DFT results

r2SCAN run on Fe₂NbB₄ (Immm) finished: largest atomic magnetic moment = 2.01 Bohr magnetons, magnetisation μ0M = 0.00 T, unsigned degree of spin polarisation at EF = 0.00 %, energy gain of the FM state over the most stable alternative spin configuration = -53 meV per magnetic atom
r2SCAN run on MoF₃ (R3̄c) finished: largest atomic magnetic moment = 1.68 Bohr magnetons, magnetisation μ0M = 0.00 T, energy gain of the FM state over the most stable alternative spin configuration = -40 meV per magnetic atom [measured: ordered moment = 3 μB (rhombohedral VF3 type, for Mo, approximate, neutron diffraction)]
r2SCAN run on ScHo₂ (R3̄m) (remark: 4f moments left out) finished: largest atomic magnetic moment = 0.23 Bohr magnetons, magnetisation μ0M = 0.00 T, unsigned degree of spin polarisation at EF = 0.00 %, energy gain of the FM state over the most stable alternative spin configuration = -13 meV per magnetic atom
HSE06 run on Mo₂ScO₆ (P4₂/mnm) (remark: the magnetic order is undecided) finished: largest atomic magnetic moment = 0.84 Bohr magnetons, magnetisation μ0M = 0.34 T, energy gain of the FM state over the most stable alternative spin configuration = 3 meV per magnetic atom
r2SCAN run on Ga₂Co₃Mn₃ (R3m) finished: largest atomic magnetic moment = 3.41 Bohr magnetons, magnetisation μ0M = 0.74 T, unsigned degree of spin polarisation at EF = 56 %, energy gain of the FM state over the most stable alternative spin configuration = -108 meV per magnetic atom
r2SCAN run on SnAl₂Ti₅ (Fmmm) (remark: the magnetic order is undecided) finished: largest atomic magnetic moment = 0.77 Bohr magnetons, magnetisation μ0M = 0.00 T, unsigned degree of spin polarisation at EF = 0.00 %, energy gain of the FM state over the most stable alternative spin configuration = -10 meV per magnetic atom
PBEsol run on Fe₂CrMgB₄ (Pmmm) finished: largest atomic magnetic moment = 1.05 Bohr magnetons, magnetisation μ0M = 0.00 T, unsigned degree of spin polarisation at EF = 0.00 %, energy gain of the FM state over the most stable alternative spin configuration = -9 meV per magnetic atom
r2SCAN run on NbBaS₃ (Pm3̄m) finished: largest atomic magnetic moment = 0.09 Bohr magnetons, magnetisation μ0M = 0.02 T, unsigned degree of spin polarisation at EF = 4 %